InSnS₂ (R3̄m) was studied in r2SCAN+rVV10, where its formation energy equals -0.47 eV per atom.

Within r2SCAN with the coupling to phonons, Ti3VSi4 (Pm) is found to have a Sommerfeld coefficient γ in r2SCAN of 13.37 mJ/(mol K²).

PtGeS (Pca2₁) (carriers: electrons) was studied in HSE06 without spin-orbit coupling, at 300 K, where its density-of-states mass of the electrons in HSE06 without spin-orbit coupling equals 0.64 mₑ.

Within PBEsol, MnFeAl₄N₆ (R3m) is found to have a density of 4.14 g/cm³, an energy above competing phases of 84 meV/atom and a states at Fermi level of 0.23 per eV per atom.